Simulation summary

We ran HSE06 hybrid DFT on interstitial F next to interstitial H in bixbyite In2O3 (Ia-3) (charge +1, spin 1/2, about C1 symmetry, nucleus: In with 6 O at 2.08 to 2.27 Å, 2.27 Å from the atom with the most spin) (remark: the defect's images may have set the spin's place; the isotropic part lacks core polarization) and found that its principal ¹¹⁵In hyperfine value (smallest in size) is -173 MHz, its principal ¹¹⁵In hyperfine value (middle in size) is -177 MHz and its principal ¹¹⁵In hyperfine value (largest in size) is -192 MHz.